First-principles data

Q: What does rev-vdW-DF2 give for SnGe3TeSe2S (Pm) (3/3 SL)?
A: The density is 5.420 g/cm³, the mean distance to the nearest neighbour is 2.602 Å, the lattice constant a is 4.481 Å, the lattice constant b is 3.993 Å, the lattice constant c is 33.61 Å and the β of the conventional cell is 90.36 °.

Task: estimate the DFT-r2SCAN result for half-Heusler CuMgSb (F-43m).
Answer: density 5.882 g/cm³, mean distance to the nearest neighbour 2.679 Å, lattice constant a 6.186 Å and mean distance from Sb to its 4 nearest neighbours 2.679 Å
Experimentally, it has a = 6.152 Å (cubic fluorite-like).